When Ca on Si's site in 3C-SiC (F-43m) (charge +1, 3 unpaired electrons, no free-carrier scattering, 1e20 defects/cm³, 300 K, relaxation-time approximation) is calculated with r2SCAN + T-matrix and Boltzmann transport (remark: this method missed its lab check on dopants that give free carriers; the defect's scattering is probably a little low; leaves out scattering by the defect's spin or reorientation; may not be converged in the phonon mesh), the phonon frequency (below which 50% of the heat is carried) is 5.4 THz and the phonon mean free path (below which 50% of the heat is carried) is 190 nm.